DFT results

C10H14LiN5O3 in P-1 was studied in r2SCAN+rVV10, where its d_NN(C–H) equals 1.09 angstrom, its d_NN(C–N) equals 1.16 angstrom, its distance between nearest nitrogen atoms equals 1.32 angstrom, its d_NN(C–O) equals 1.42 angstrom and its d_NN(Li–O) equals 2.04 angstrom.